First-principles data

Within transition-state theory on rev-vdW-DF2//r2SCAN+rVV10, the reaction Si2Cl6(g) → Si2Cl5* + Cl* (dissociative adsorption; the two halves go to the two atoms of one dimer) at whichever two nearby dimer atoms give the lowest path (bare Si and bare Si) on clean Si(001)-2×1 (2.36 nm² cell) (remark: r2SCAN+rVV10 missed its lab check on barriers; a lower path may exist) is found to have a log10(rate/s⁻¹) per free site from the gas at 1 Torr, 400 °C of 1.3, a log10(rate/s⁻¹) per free site from the gas at 1 Torr, 600 °C of 1.2, a log10(rate/s⁻¹) per free site from the gas at 1 Torr, 800 °C of 1.1, a log10(rate/s⁻¹) per free site from the gas at 1 Torr, 1000 °C of 1.1, a log10 of the surface reaction rate constant in s⁻¹, starting from the adsorbed state, at 400 °C of 9.3 and a log10 of the surface reaction rate constant in s⁻¹, starting from the adsorbed state, at 600 °C of 10.0.